First-principles data

At the r2SCAN+rVV10 level, Rb2NaSrCl5 in Cmc21, No. 36 shows an electrons per atom (filled shells, Rb 4p) of 6.0, a band centre from the valence band top (filled shells, Rb 4p) of -8.38 eV, an electrons per atom (filled shells, Cl 3p) of 5.8 and a band centre from the valence band top (filled shells, Cl 3p) of -0.96 eV.

According to r2SCAN+rVV10, C15H13ClI2N2O3 in P-1, No. 2 has an electrons per atom (filled shells, C 2p) of 2.6, a band centre from the valence band top (filled shells, C 2p) of -5.34 eV, an electrons per atom (filled shells, H 1s) of 0.6, a band centre from the valence band top (filled shells, H 1s) of -6.25 eV, an electrons per atom (filled shells, O 2p) of 4.6 and a band centre from the valence band top (filled shells, O 2p) of -4.36 eV.

According to r2SCAN, Gd2RuO6 in C2/c has an electrons per atom (filled shells, Gd 5d) of 1.1, a band centre from the valence band top (filled shells, Gd 5d) of -3.14 eV, an electrons per atom (filled shells, Gd 4f) of 7.1, a band centre from the valence band top (filled shells, Gd 4f) of -2.78 eV, an electrons per atom (filled shells, Ru 4d) of 5.4 and a band centre from the valence band top (filled shells, Ru 4d) of -5.23 eV.

According to r2SCAN, La2Pt3AgZn4 in P-4m2, No. 115 has an electrons per atom (filled shells, Ag 4d) of 9.8, a band centre from the Fermi level (filled shells, Ag 4d) of -5.28 eV, an electrons per atom (filled shells, Zn 3d) of 10 and a band centre from the Fermi level (filled shells, Zn 3d) of -7.44 eV.

According to r2SCAN, Y7Pd3 in P63mc, No. 186 has an electrons per atom (filled shells, Y 4d) of 2.0, a band centre from the Fermi level (filled shells, Y 4d) of -1.51 eV, an electrons per atom (filled shells, Pd 4d) of 9.3 and a band centre from the Fermi level (filled shells, Pd 4d) of -3.66 eV.

According to r2SCAN, Mn5Al in Cmmm, No. 65 has an electrons per atom (filled shells, Mn 3d) of 5.7, a band centre from the Fermi level (filled shells, Mn 3d) of -2.78 eV, an electrons per atom (filled shells, Al 3p) of 2.8 and a band centre from the Fermi level (filled shells, Al 3p) of -3.29 eV.

At the r2SCAN+rVV10 level, Ca6Sn2NS in Fm-3m, No. 225 shows an electrons per atom (filled shells, Sn 5s) of 1.7, a band centre from the Fermi level (filled shells, Sn 5s) of -6.30 eV, an electrons per atom (filled shells, Sn 5p) of 4.2, a band centre from the Fermi level (filled shells, Sn 5p) of -0.76 eV, an electrons per atom (filled shells, N 2p) of 4.9 and a band centre from the Fermi level (filled shells, N 2p) of -2.08 eV.

According to r2SCAN, KTeO2Br in P21/m, No. 11 has an electrons per atom (filled shells, Br 4p) of 5.7, a band centre from the valence band top (filled shells, Br 4p) of -0.65 eV, an electrons per atom (filled shells, O 2p) of 5.0 and a band centre from the valence band top (filled shells, O 2p) of -3.01 eV.